First-principles data

## rhombohedral CsClF₂ [R3̄m]
PET-MAD-S 1.6 (machine-learned potential) results
cell volume per atom: 29.5 Å3/atom

## orthorhombic Zn₂Pt₃Mg₃ [Immm], (001) in-plane biaxial strain of +1.5%, no out-of-plane cell relaxation
TASK results
DOS near E_F (about ±0.2 eV): 0.228 states/eV per atom

## cubic ordered Cd₀.₂₅Hg₀.₇₅S [P4̄3m], +1.5% equibiaxial strain in (110)
DFT (r2SCAN) results
E_strain: 2.874 meV per atom
average in-plane normal stress (+ tensile, − compressive): 1.248 GPa

## Bi2RuFeO6 [P4/mmm]
hybrid DFT (HSE06) results
theoretical electronic band gap: 0.00 eV

## tetragonal Cu₂BaO₂ [I4₁/amd]
r²SCAN+D4 results
direction-averaged hole mass m_h (harmonic mean): 0.961 m₀

## La3Zn2Ga4 [C2/m]
DFT (PBEsol) results
average first-shell bond length around the Ga site: 2.948 Å

## trigonal PdCo₄Mn [P3m1]
DFT (PBEsol) results
remark: doubtful
ρ: 9.892 g/cm³
⟨d_NN⟩: 2.415 Å
lattice parameter a: 2.526 Å
c-axis length: 12.06 Å
average Mn-site bond length (12 nearest neighbors): 2.511 Å

## monoclinic LaNa₂SbSe₄ [P2/m]
DFT (PBEsol) results
average Sb-site bond length (6 nearest neighbors): 2.888 Å

## K2OsO2F4 [C2/m]
MACE-MPA-0 (machine-learned potential) results
isotropic shear modulus μ (Hill approximation): 8.64 GPa
aggregate Young's modulus Y (VRH): 22.22 GPa
VRH Poisson's ratio: 0.286
longitudinal wave speed c_L in a polycrystal: 2.637 km/s
shear sound speed (polycrystalline): 1.444 km/s
Debye characteristic temperature from elastic data: 187.3 K

## rhombohedral WV₃Ta₂ [R3̄m], +2% equibiaxial strain in (112̄0)
DFT (r2SCAN) results
lattice parameter a: 5.125 Å
c-axis length: 12.76 Å
ρ: 12.24 g/cm³
⟨d_NN⟩: 2.669 Å
shortest center-to-vertex distance in the Ta coordination polyhedron: 2.951 Å
longest Ta–neighbour distance in the first coordination sphere: 3.179 Å

## tetragonal FeLuNS [P4/mmm]
OFR2 results
remark: not the ground state
formation energy from the elements: -0.92 eV atom⁻¹

## LaAsS4 [I41/a]
DFT (r2SCAN) results
ρ: 3.991 g/cm³
⟨d_NN⟩: 2.308 Å
lattice parameter a: 6.253 Å
c-axis length: 14.56 Å
average As-site bond length (4 nearest neighbors): 2.183 Å